{"formula": "fcc Ag(111)/rhombohedral ZnGeO3(0001)", "xc": "r²SCAN+rVV10", "remark": "this method failed a lab check: work of separation", "interfacial work of separation [J/m2]": 1.07}
{"formula": "rhombohedral SrSn2As2(0001)/cubic NiAl(110)", "xc": "r²SCAN+rVV10", "interfacial work of separation [J/m2]": 1.05, "shortest film–substrate distance [angstrom]": 2.54, "Φ(SrSn2As2) − Φ(NiAl) [eV]": -1.24}